Simulation summary

[optB88-vdW//r2SCAN+rVV10] noncrystalline HfO2 having OH at an areal density of 6.7 per nm², plus the surface species produced by Ru(dmbd)(CO)3 → Ru(dmbd)(CO)2* + CO, reaction Ru(dmbd)(CO)2* + H2 → Ru(dmbd)(CO)(H2)* + CO, 1.19 nm² cell (remark: not checked against measurements; one patch of a glass that a learned potential made; the ligand could probably leave far faster unaided; the precursor's own reaction is doubtful): activation barrier (from the adsorbed state) = 1.77 eV, transition-state energy (relative to the separated reactants) = 1.64 eV
[r2SCAN+rVV10] bare TiN(100), reaction [C4H9S]* + RuCpEt(CO)2 → [C4H9S]Ru(C5H5)Et(CO)* + CO (RuCpEt(CO)2 = dicarbonyl(cyclopentadienyl)(ethyl)ruthenium) at a full inhibitor layer of butanethiol (bound by BuSH → C4H9S* + ½ H2; 5.6 per nm²), 1.78 nm² cell (remark: not checked against measurements; from a constrained structure, not a true saddle; its electronic state is in doubt; the reference layer relaxed to a lower form): activation barrier (from the adsorbed state) = 5.30 eV
[RPBE//r2SCAN+rVV10] bare TiC(100), reaction Hf(NEtMe)4 → C12H31HfN4* + H* (by C-H scission; Hf(NEtMe)4 = tetrakis(ethylmethylamido)hafnium), 1.21 nm² cell (remark: r2SCAN+rVV10 missed its lab check on barriers; crowded by its periodic images): activation barrier (from the adsorbed state) = 1.13 eV, transition-state energy (relative to the separated reactants) = 2.56 eV
[r2SCAN+rVV10] W-terminated WC(0001), bare, reaction [C6H5N]H* + Hf(NMe2)4 → [C6H5N]Hf(NMe2)3* + HNMe2 (Hf(NMe2)4 = tetrakis(dimethylamido)hafnium) at a full inhibitor layer of aniline (bound by aniline → C6H6N* + ½ H2; 3.4 per nm²), 0.88 nm² cell (remark: not checked against measurements; crowded by its periodic images; the layer has a lower form): activation barrier (from the adsorbed state) = 0.54 eV
[rev-vdW-DF2//r2SCAN+rVV10] H-terminated Si0.5Ge0.5(100)-(2×1) (one H per dimer atom), reaction Ge-H* + MoOCl4 → Ge-MoOCl3* + HCl, 1.22 nm² cell (remark: r2SCAN+rVV10 missed its lab check on barriers; an electron probably moves on adsorption; one random arrangement of the alloy): activation barrier (from the adsorbed state) = 0.87 eV
[optB88-vdW//r2SCAN+rVV10] Cu (100), bare, reaction [C4H9S]* + Ru(EtCp)2 → EtCp* + [C4H9S]Ru(EtCp) (Ru(EtCp)2 = bis(ethylcyclopentadienyl)ruthenium) at a full inhibitor layer of butanethiol (bound by BuSH → C4H9S* + ½ H2; 5.9 per nm²), 1.01 nm² cell (remark: not checked against measurements; a surface atom is drawn up, over an unknown barrier; an inhibitor lifts off the surface, over an unknown barrier; crowded by its periodic images; from a constrained structure, not a true saddle): activation barrier (from the adsorbed state) = 4.55 eV
[RPBE//r2SCAN+rVV10] disordered RuO2 on Ru(0001) with an OH density of 3.8 nm⁻² (ruthenium native-oxide model), reaction C2H3O2* + H2 → AcOH + H* at a full inhibitor layer of acetic acid (bound by AcOH + OH* → C2H3O2* + H2O; 3.8 per nm²), 1.57 nm² cell (remark: r2SCAN+rVV10 missed its lab check on layers' densities and losses; its electronic state is in doubt; one patch of a glass that a learned potential made): activation barrier (from the adsorbed state) = 0.77 eV, transition-state energy (relative to the separated reactants) = 1.04 eV, reaction energy (from the separated reactants to the adsorbed products) = 1.01 eV, reaction energy (from the separated reactants to the separated products) = 0.31 eV, desorption energy of the gaseous product = -0.70 eV
[rev-vdW-DF2//r2SCAN+rVV10] amorphous MoO3 surface bearing 4.1 OH groups per square nanometer, a model of the native oxide on Mo metal, reaction O-H* + Ru(EtCp)(dmpd) → O-Ru(EtCp)* + Hdmpd (Ru(EtCp)(dmpd) = (2,4-dimethylpentadienyl)(ethylcyclopentadienyl)ruthenium), 1.46 nm² cell (remark: r2SCAN+rVV10 missed its lab check on barriers; an electron probably moves on adsorption; from a constrained structure, not a true saddle; its electronic state is in doubt; one patch of a glass that a learned potential made; the adsorbed molecule is an ion): activation barrier (from the adsorbed state) = 0.85 eV
[r2SCAN+rVV10] clean (110)-oriented NiAl surface, reaction [C6H6N]* + Ru(EtCp)2 → EtCp* + [C6H6N]Ru(EtCp) (Ru(EtCp)2 = bis(ethylcyclopentadienyl)ruthenium) at a full inhibitor layer of aniline (bound by aniline → C6H6N* + ½ H2; 4.3 per nm²), less one molecule per cell,, 0.92 nm² cell (remark: not checked against measurements; a higher saddle may lie on the way; a lower path may exist; crowded by its periodic images; from a constrained structure, not a true saddle): activation barrier (from the adsorbed state) = 4.19 eV
[optB88-vdW//r2SCAN+rVV10] non-crystalline Si3N4 with 4.3 surface NH2 and 4.3 surface NH per square nanometer, reaction N-H* + Mn(EtCp)2 → N-Mn(EtCp)* + EtCpH (Mn(EtCp)2 = bis(ethylcyclopentadienyl)manganese), 1.16 nm² cell (remark: r2SCAN+rVV10 missed its lab check on barriers; crowded by its periodic images; includes a change of spin, on which the methods differ by about 1 eV; its edge-sharing tetrahedra may be unusually reactive; one patch of a glass that a learned potential made; the slab has a lower form): activation barrier (from the adsorbed state) = 1.70 eV
[rev-vdW-DF2//r2SCAN+rVV10] bare NiSi(010) slab cut from the Pnma cell with b as its shortest edge, reaction HfCp(NMe2)3 → C11H22HfN3* + H* (by C-H scission; HfCp(NMe2)3 = (cyclopentadienyl)tris(dimethylamido)hafnium), 1.13 nm² cell (remark: r2SCAN+rVV10 missed its lab check on barriers; crowded by its periodic images; the slab has a lower form): activation barrier (from the adsorbed state) = 1.21 eV, transition-state energy (relative to the separated reactants) = -0.63 eV
[optB88-vdW//r2SCAN+rVV10] amorphous Ta2O5 at 4.7 OH per nm² with surface O-MoOF3* formed via O-H* + MoOF4 → O-MoOF3* + HF, reaction MoOF3* + H2 → MoHOF2* + HF, 1.27 nm² cell (remark: not checked against measurements; an unconfirmed saddle; one patch of a glass that a learned potential made; the precursor's own reaction is doubtful; the slab has a lower form): activation barrier (from the adsorbed state) = 1.29 eV, transition-state energy (relative to the separated reactants) = 1.20 eV
[optB88-vdW//r2SCAN+rVV10] bare cubic TaN(100), distorted, reaction Ru(EtCp)2 → C14H17Ru* + H* (by C-H scission, on the surface's metal atoms; Ru(EtCp)2 = bis(ethylcyclopentadienyl)ruthenium), 1.54 nm² cell (remark: r2SCAN+rVV10 missed its lab check on barriers; a higher saddle may lie on the way; a structure isn't fully relaxed; its electronic state is in doubt; the ideal slab's distortion is peculiar to this cell): activation barrier (from the adsorbed state) = 1.01 eV, transition-state energy (relative to the separated reactants) = -0.08 eV
[HSE06-D3(BJ)//r2SCAN+rVV10] α-cristobalite SiO2(101) with 4.9 Cl per nm², reaction RuO4 → RuO4 (which only trades O with the surface, and is left with no bond to it), 1.63 nm² cell (remark: r2SCAN+rVV10 missed its lab check on barriers; its electronic state is in doubt): activation barrier (from the adsorbed state) = 2.91 eV, transition-state energy (relative to the separated reactants) = 2.47 eV
[rev-vdW-DF2//r2SCAN+rVV10] Co (0001), bare, reaction C5H14NSi* + H2O → SiMe3(NMe2) + OH* at a full inhibitor layer of (dimethylamino)trimethylsilane (bound by SiMe3(NMe2) → SiC5H14N* + ½ H2; 2.0 per nm²), 1.47 nm² cell (remark: r2SCAN+rVV10 missed its lab check on layers' densities and losses): activation barrier (from the adsorbed state) = 0.81 eV, transition-state energy (relative to the separated reactants) = 0.41 eV, largest barrier from a minimum on the path itself = 0.87 eV, reaction energy (from the separated reactants to the adsorbed products) = -0.75 eV, reaction energy (from the separated reactants to the separated products) = -0.03 eV, desorption energy of the gaseous product = 0.72 eV
[RPBE//r2SCAN+rVV10] clean TiSi2(001) with the C54 structure, reaction C5H13O2Si* + H2O → C5H14O3Si + H* at a full inhibitor layer of trimethoxy(propyl)silane (bound by Si(nPr)(OMe)3 → SiC5H13O2* + CH3O*; 1.3 per nm²), 1.57 nm² cell (remark: r2SCAN+rVV10 missed its lab check on layers' densities and losses; a higher saddle may lie on the way; other bonds change too; the slab has a lower form): activation barrier (from the adsorbed state) = 1.22 eV, transition-state energy (relative to the separated reactants) = 0.67 eV